DFT results

With hybrid DFT (HSE06), we obtain for an As4BeSn2Zn(100) slab (space group I-4, tetragonal) (11.4 Å film) a VBM depth below vacuum of 5.20 eV. Calculations on an ordered In0.5Al0.5As0.5Sb0.5(100) slab (space group Pmn2_1, orthorhombic) (6.5 Å film) with SG4 yield a VBM depth below vacuum of 5.06 eV. With PBEsol+SOC, we obtain for a 2D form of Se2V a VBM depth below vacuum of 5.58 eV. With DFT (PBEsol), we obtain for the (100) surface of Cs2GeI4 (space group I4/mmm) (11.6 Å film) a VBM depth below vacuum of 4.73 eV. Calculations on a HgSe3Zn2(010) slab (space group Cc, monoclinic) (18.5 Å film) with r2SCAN+rVV10 yield a VBM depth below vacuum of 5.80 eV. With r2SCAN+D3(BJ), we obtain for the (11-20) surface of KMgSbCl6 (space group P312) (13.4 Å film) a VBM depth below vacuum of 6.95 eV. Calculations on a sheet of CaMgSbI (space group R-3m) (1 layer) with r2SCAN+D3(BJ)-ATM+SOC yield a VBM depth below vacuum of 5.23 eV. With DFT (r2SCAN), we obtain for a baddeleyite-type HfO2(110) slab (10.8 Å film) a VBM depth below vacuum of 6.14 eV.